r²SCAN+rVV10//rev-vdW-DF2 predicts that the elementary step cyclo[CH(SiH2)CHCHCHCH]* → cyclo[CH(SiH)CHCHCHCH]* + H* on the Si/Ti-terminated Ti5Si3(0001) surface (remark: not checked against measurements; run without spin, with rev-vdW-DF2's change with spin added; the program warned about an electronic state) has a reaction energy (each species adsorbed separately) of -0.80 eV.

RPBE//rev-vdW-DF2 predicts that the Langmuir–Hinshelwood step Al(CH3)3* + RhCl(CO)2* → Al(CH3)3Cl* + Rh(CO)2* on Rh(100) (remark: this method puts whole depositions too far uphill) has a reaction energy (each species adsorbed separately) of 0.27 eV.

HSE06-D3(BJ)//r²SCAN+rVV10 with a ωB97M-V cluster correction gives the etch step (*N)SiF3 + Cl2(g) → *NCl + SiClF3(g) (Cl2 breaking the last Si-N back bond; once the site has reacted with 2 HF; the site also has a dative bond) on β-Si3N4(0001) with NH2 and NH coverages of 6.0 and 6.0 nm⁻² (in-plane cell area of 1.50 nm²) (remark: not checked against measurements; other bonds change too; the by-product is still bonded; the reference surface relaxed to a lower form) a reaction energy (from the separated reactants to the adsorbed products, before desorption) of -0.51 eV and a desorption energy of the gaseous product of 0.58 eV.

r²SCAN+rVV10 predicts that the reaction Si-CH3 + H2S → Si-SH + CH4 of one molecule with one Si-CH3 bond in organosilicate glass (SiCOH) with CH3/Si = 1/3 (Si30C10O55H30 model) (scission of a representative 1.83 Å bond, with 3 O and 1 C around the attacked silicon and 3 H and 1 Si around the leaving carbon, whose other bonds lie 110°, 111° and 112° from it) (remark: this method missed its lab check on reaction energies; the glass is a bond-switching model) has a reaction energy (from the free gas and the empty glass, with the by-product removed to the gas, negative if favourable) of -0.62 eV.

HSE06-D3(BJ)//r²SCAN+rVV10 predicts that the etch step (*Ge)(*GeH)2GeF + F2(g) → (*Ge)(*GeH)GeF2 + *GeHF (F2 breaking the Ge-Ge chain bond) on Ge(110) surface with each topmost Ge atom bonded to one H atom (in-plane cell area of 1.36 nm²) (remark: not checked against measurements; the molecule's second half may instead land elsewhere or escape) has a reaction energy (from the separated reactants to the product) of -5.45 eV.

RPBE//rev-vdW-DF2 gives the reaction Ti(CH3)2(Cp)* → Ti(CH3)2* + (Cp)* on N/Ti-terminated TiN(100) (remark: this method puts whole depositions too far uphill) a reaction energy (each species adsorbed separately) of 1.31 eV.

optB88-vdW//rev-vdW-DF2 predicts that RuH(PF3)2* → Ru(PF3)2* + H* on Al/Ru-terminated RuAl(110) (remark: this method puts whole depositions too far uphill; a pose with a barely broken bond is lower) has a reaction energy (each species adsorbed separately) of -0.30 eV.

rev-vdW-DF2//r²SCAN+rVV10 gives the etch step ClF3(g) → ClF (on 1 O) + 2 F (each on 1 W) (ClF3 breaking its Cl-F bond) on adsorbate-free m-WO3(001) (cell area 1.08 nm²) (remark: not checked against measurements) a reaction energy (from the separated reactants to the product) of -1.49 eV.

rev-vdW-DF2 predicts that the surface reaction HCOOH_ads → COOH_ads + H_ads on Ru(0001) with 2.9 × 10¹⁴ cm⁻² of preadsorbed PF3 (A = 1.02 nm²) (remark: not checked against measurements) has a reaction energy (each species adsorbed separately) of -0.62 eV.

RPBE//rev-vdW-DF2 gives H2O(a) → OH(a) + H(a) on the Mo(321) surface with a preadsorbed bromine density of 7.2 atoms/nm² (A = 1.11 nm²) (remark: not checked against measurements) a reaction energy (each species adsorbed separately) of -1.01 eV.

HSE06-D3(BJ)//r²SCAN+rVV10 with a CCSD(T) cluster correction gives the reaction O-H* + O-As(NMe2)2* → (O)2As(NMe2)* + HNMe2 (later ligand exchange; following O-H* + As(NMe2)3 → O-As(NMe2)2* + HNMe2; the grafted As is bonded to one O of the surface) on amorphous SiO2 with 4.1 OH per nm² (1.45 nm² cell) (remark: not checked against measurements; one patch of a glass that a learned potential made) a reaction energy (to the separated products) of 0.57 eV, a reaction energy (to the adsorbed products, before desorption) of 0.36 eV and a desorption energy of the gaseous product of 0.22 eV.

r²SCAN+rVV10 gives the reaction CH3* → CH2* + H* (decomposition of an adsorbed fragment; the group's H moves to a surface As atom that is bonded to its site, and its C atom bonds to a surface In atom that is two bonds from its site) at two bonded surface atoms (In-CH3 and As-H) on otherwise unpassivated InAs(110) surface (surface supercell of 1.57 nm²) (remark: not checked against measurements) a reaction energy of 1.89 eV.

RPBE//r²SCAN+rVV10 predicts that the reaction AlCH3(g) + NH2* → NH(AlH(CH3))* (insertion in a surface bond) at a surface In atom on InN(0001) with H background coverage around the reaction site (θ(H) = 3/4, H adsorbed on a neighbouring In atom, in-plane cell area 1.30 nm²) (remark: not checked against measurements; the surface rearranged as it relaxed) has a reaction energy (from the separated reactants to the product) of -2.25 eV.

rev-vdW-DF2 predicts that dissociation of adsorbed SiH3CH3 into SiH2CH3* and H* on Si-terminated Mo3Si(110) bearing 3.7 N(CH3)2 per nm² (A = 1.35 nm²) (remark: not checked against measurements; the layer rearranges into a higher form than its reference, and a lower one may exist; the search may have missed a lower arrangement of the layer) has a reaction energy (each species adsorbed separately) of 0.02 eV.

RPBE//rev-vdW-DF2 gives Al(CH3)2Cl2* + ZrCl3* → Zr(CH3)Cl3* + Al(CH3)Cl2* over Al-terminated ZrAl3(110) in the D0_23 structure (remark: this method puts whole depositions too far uphill) a reaction energy (each species adsorbed separately) of -0.55 eV.

r²SCAN+rVV10 predicts that the reaction O-H* + NiCp2 → O-Ni(C5H5)* + CpH (first ligand exchange) on hydroxylated monoclinic HfO2(-111), with 2.3 terminal OH and 2.3 bridging OH per nm² (1.31 nm² cell) (remark: not checked against measurements; a structure isn't fully relaxed) has a reaction energy (from the separated reactants to the separated products) of 0.09 eV and a desorption energy of the gaseous product of 0.55 eV.

r²SCAN+rVV10 gives the reaction Ge-Ge + H2 → Ge-H + H-Ge of one molecule with one Ge-Ge bond in GeSe with an amorphous structure (mean value for 3 representative bonds) (remark: this method missed its lab check on reaction energies; a learned potential made the glass; many such bonds gave no path; at some sites it includes a lasting rearrangement of the glass) a reaction energy (from the free gas and the empty glass, negative if favourable) of 0.63 eV.

rev-vdW-DF2//r²SCAN+rVV10 gives the reaction F* + H* → HF(g) (recombinative desorption) at two top atoms that face each other across a trough (Si-F and Ge-H) on otherwise H-covered Si(110) (1.25 nm² cell) (remark: not checked against measurements) a reaction energy (to the separated products) of 2.90 eV, a reaction energy (to the adsorbed products, before desorption) of 2.52 eV and a desorption energy of the gaseous product of 0.39 eV.

rev-vdW-DF2//r²SCAN+rVV10 gives the reaction O-H* + TiCl4 → O-TiCl3* + HCl (first ligand exchange) on hydroxylated α-Al2O3(1-102), with 4.1 terminal OH and 4.1 bridging OH per nm² (simulation cell of area 1.22 nm²) (remark: not checked against measurements; other bonds change too) a reaction energy (from the separated reactants to the separated products) of -1.41 eV.

optB88-vdW//rev-vdW-DF2 gives the reaction CHCHNCH* → CHCHN* + CH* on Al-terminated NiAl(100) (remark: not checked against measurements) a reaction energy (each species adsorbed separately) of -1.24 eV.

rev-vdW-DF2 gives the reaction Ni(acac)2* + H* → Ni(acac)* + Hacac* on Al-terminated Ni2Al3(10-11) (Hacac: acetylacetone (enol), acac: acetylacetonate) (remark: this method puts whole depositions too far uphill) a reaction energy (each species adsorbed separately) of -0.67 eV.

optB88-vdW//rev-vdW-DF2 predicts that the reaction Ir(CH2CHCHCH2)(Cp)* + O* → Ir(cyclo[CCHCHCHCH])(CH2CHCHCH2)* + OH* on Ir(100) (remark: this method puts whole depositions too far uphill; an adsorbate's ring lies on the surface, and has nearly left its metal) has a reaction energy (each species adsorbed separately) of -4.16 eV.

optB88-vdW//rev-vdW-DF2 gives the Si2H6* → SiH3SiH2* + H* elementary reaction on Si-terminated PtSi ((011) facet, axes b < a < c) with an F precoverage of 5.1 per nm² (A = 1.58 nm²) (remark: not checked against measurements; it may split as it lands) a reaction energy (each species adsorbed separately) of 0.12 eV.

RPBE//rev-vdW-DF2 predicts that the reaction HfCp2* → Hf(cyclo[CCHCHCHCH])(Cp)* + H* on Si-terminated HfSi(210) (axes b < c < a) (remark: this method puts whole depositions too far uphill) has a reaction energy (each species adsorbed separately) of -0.21 eV.